* ordered InP₀.₅Sb₀.₅ (Pm, no. 6), neutral V_P defect (site 1 of 3), 24-atom cell, from the pure elements: DFT (r2SCAN) defect formation energy 2.2 eV
* Mg₂Cd₃S₃Te₂ (Cm, no. 8), neutral Hᵢ defect, 30-atom cell, from the pure elements: r2SCAN+SOC (remark: doubtful: it includes the strain energy of another functional's geometry) defect formation energy 1.1 eV
* Y₆FeIn₂ (P-62m, no. 189), neutral V_In defect, 27-atom cell, from the pure elements: hybrid DFT (HSE06) (remark: doubtful: it includes the strain energy of another functional's geometry) defect formation energy 3.0 eV
* Sc₂Pt₃Al (R-3m, no. 166), neutral Oᵢ defect, 24-atom cell, from the pure elements: MS0 (remark: doubtful: it includes the strain energy of another functional's geometry) defect formation energy -2.4 eV
* Cs₃MnI₅ (I4/mcm, no. 140), neutral V_Cs defect (11-fold site), 36-atom cell, from the pure elements: MACE-MPA-0 (machine-learned potential) defect formation energy 2.8 eV
* LaPd₂Al₂ (P4/nmm, no. 129), neutral La_Al defect (4-fold site), 30-atom cell, from the pure elements: DFT (PBEsol) defect formation energy 1.3 eV
* TaWMo₂S₈ (Pm, no. 6), neutral V_S defect (site 5 of 8), 24-atom cell, from the pure elements: optB88-vdW (remark: doubtful: it includes the strain energy of another functional's geometry) defect formation energy 3.5 eV
* Ba₂AgZn₄Ge₃ (P-4m2, no. 115), neutral V_Zn defect (site 1 of 3), 40-atom cell, from the pure elements: hybrid DFT (HSE06) (remark: doubtful: it includes the strain energy of another functional's geometry) defect formation energy 1.2 eV
* RuWO₅ (Pmma, no. 51), neutral Fᵢ defect, 28-atom cell, from the pure elements: DFT (PBEsol) defect formation energy -0.3 eV
* Cd₃HgZn₂Te₆ (Pm, no. 6), neutral V_Te defect (next to 2 Cd, 1 Hg and 1 Zn), 24-atom cell, from the pure elements: WC (remark: doubtful: it includes the strain energy of another functional's geometry) defect formation energy 2.0 eV
* ordered Hf₀.₅Ti₁.₅C (P6₃/mmc, no. 194), neutral Hf_Ti defect (3-fold site), 48-atom cell, from the pure elements: DFT (PBEsol) defect formation energy 0.2 eV
* Ca₂ScPt₇P₃ (I-4m2, no. 119), neutral V_Pt defect (site 2 of 4), 26-atom cell, from the pure elements: DFT (PBEsol) defect formation energy 1.8 eV
* CaZr₂Pd₉ (P4/mmm, no. 123), neutral V_Zr defect, 24-atom cell, from the pure elements: r2SCAN+SOC (remark: doubtful: it includes the strain energy of another functional's geometry) defect formation energy 5.1 eV
* Nb3V2CN4 (P3m1), neutral N vacancy (site 2 of 4), 40-atom cell, from the pure elements: hybrid DFT (HSE06) (remark: doubtful: it includes the strain energy of another functional's geometry) defect formation energy 3.7 eV
* BaPd2Au4 (I4/mmm), neutral Au vacancy, 28-atom cell, from the pure elements: OFR2 (remark: doubtful: it includes the strain energy of another functional's geometry) defect formation energy 0.9 eV
* Nb4ZnC2P (P-6m2), neutral Nb-on-Zn antisite, 32-atom cell, from the pure elements: r2SCAN+SOC (remark: doubtful: it includes the strain energy of another functional's geometry) defect formation energy 1.1 eV
* SnSb3 (Pmm2), neutral H interstitial, 32-atom cell, Sn-rich: DFT (LDA) (remark: doubtful: it includes the strain energy of another functional's geometry) defect formation energy 0.4 eV
* Pt₅CuP (P4/mmm, no. 123), neutral Cu_Pt defect (11-fold site), 28-atom cell, from the pure elements: DFT (PBEsol) defect formation energy 0.0 eV
* Cu7Ge (Fm-3m), neutral Ge vacancy, 32-atom cell, Ge-rich: DFT (LDA) (remark: doubtful: it includes the strain energy of another functional's geometry) defect formation energy 1.8 eV
* In₅Ga₃As₅Sb₃ (Cm, no. 8), neutral Inᵢ defect, 48-atom cell, from the pure elements: r2SCAN+SOC (remark: doubtful: it includes the strain energy of another functional's geometry) defect formation energy 2.2 eV
* ordered Ta₀.₁₈₇₅Nb₀.₈₁₂₅ (Amm2, no. 38), neutral V_Nb defect (site 2 of 7), 32-atom cell, Ta-rich: PET-OMat-S (machine-learned potential) defect formation energy 2.6 eV
* Ca2Pt3PdAl4 (P-4m2), neutral Ca-on-Al antisite (site 3 of 3), 30-atom cell, from the pure elements: DFT (r2SCAN) defect formation energy 1.7 eV
* Cr₂MoVO₆ (R3, no. 146), neutral v_V defect, 40-atom cell, from the pure elements: hybrid DFT (HSE06) (remark: doubtful: it includes the strain energy of another functional's geometry) defect formation energy 4.6 eV
* TiV₅Sn₂ (P-4m2, no. 115), neutral v_Sn defect, 32-atom cell, from the pure elements: OFR2 (remark: doubtful: it includes the strain energy of another functional's geometry) defect formation energy 3.5 eV
* Pb3Ti2SnO9 (Pmm2), neutral O vacancy (site 3 of 6), 30-atom cell, from the pure elements: DFT (r2SCAN) defect formation energy 5.4 eV
* MgMnBi₂S₄Cl₂ (C2/m, no. 12), neutral V_Bi defect, 30-atom cell, from the pure elements: hybrid DFT (HSE06) (remark: not the ground state; doubtful: it includes the strain energy of another functional's geometry) defect formation energy 3.9 eV
* Sc₂ZrAlC (P4/mmm, no. 123), neutral V_Zr defect, 30-atom cell, from the pure elements: DFT (PBEsol) defect formation energy 3.7 eV
* Ga₈PAs₆Sb (Pm, no. 6), neutral V_As defect (site 1 of 6), 32-atom cell, from the pure elements: PET-OMat-S (machine-learned potential) defect formation energy 2.7 eV
* Sn3PtS4Se4 (P1), neutral S vacancy (site 2 of 4), 24-atom cell, from the pure elements: r2SCAN+D3(BJ) defect formation energy 2.3 eV
* Sn₂GeSi₃N₈ (R3m, no. 160), neutral V_Si defect, 28-atom cell, from the pure elements: DFT (PBEsol) (remark: doubtful) defect formation energy 9.5 eV
* ordered Cd₀.₈Hg₀.₂Te (Cm, no. 8), neutral Hᵢ defect, 30-atom cell, from the pure elements: hybrid DFT (HSE06) (remark: doubtful: it includes the strain energy of another functional's geometry) defect formation energy 1.8 eV
* A-site-ordered spinel CuGaCr₄S₈, neutral Cu_S defect (next to 3 Cr and 1 Cu), 28-atom cell, from the pure elements: r2SCAN+rVV10 (remark: not the ground state; doubtful: it includes the strain energy of another functional's geometry) defect formation energy 4.1 eV